Calculated properties

DD-PBE0 on HSE06 geometries predicts that N at the O position next to Mg at the Al position in alpha-aluminium oxide (charge +1, spin 1/2, about C1 symmetry, nucleus: Al with 5 O at 1.86 to 1.96 Å and 1 N at 2.06 Å, 2.06 Å from the atom with the most spin) (remark: the isotropic part lacks core polarization) has an isotropic hyperfine parameter a for ²⁷Al of -17.3 MHz and a ²⁷Al anisotropic hyperfine constant b (A∥ = a + 2b) of 1.34 MHz.

PBEsol on HSE06 geometries gives Be on Al's site next to Zn on Al's site in wurtzite AlN (P63mc) (charge +1, spin 3/2, about Cs symmetry, nucleus: Al with 4 N at 1.87 to 1.90 Å, 1.89 Å from the atom with the most spin, mean of 2 alike) (remark: a lower, rearranged state exists; a state with opposed spins is lower; the ground state is unsure; not a gapped ground state in this method; the isotropic part lacks core polarization) an isotropic hyperfine parameter a for ²⁷Al of -7.38 MHz and a ²⁷Al anisotropic hyperfine constant b (A∥ = a + 2b) of 0.31 MHz.